DFT results

Within transition-state theory on rev-vdW-DF2//r2SCAN+rVV10 (no better than guessing on published processes), the initial uptake of HfCl4 after the inhibitor acetylacetone (enol) (100 Pa; a layer with a one-molecule gap in each cell wherever it stays) on pristine Cu(111) against a β-Si3N4(0001) surface carrying 6.0 OH and 6.0 NH groups per nm² (precursor pressure at the surface 10 Pa) (remark: this method missed its lab check on sticking probabilities; first steps on ideal surfaces, not a film's selectivity; the limits are for a further step that takes 1 s or no time; the slab has a lower form; this approach missed its lab check on selectivity; uptake on Cu(111) may be too high; uptake on hydroxylated Si3N4 may be too low) is found to have a lower bound of log10 of the Cu(111)-to-hydroxylated-Si3N4 uptake-rate ratio at 150 °C of -8.8, a lower bound of log10 of the Cu(111)-to-hydroxylated-Si3N4 uptake-rate ratio at 250 °C of -1.8, a lower bound of log10 of the Cu(111)-to-hydroxylated-Si3N4 uptake-rate ratio at 350 °C of -3.3, an upper bound of log10 of the Cu(111)-to-hydroxylated-Si3N4 uptake-rate ratio at 150 °C of 9.2, an upper bound of log10 of the Cu(111)-to-hydroxylated-Si3N4 uptake-rate ratio at 250 °C of 8.4 and an upper bound of log10 of the Cu(111)-to-hydroxylated-Si3N4 uptake-rate ratio at 350 °C of 7.7.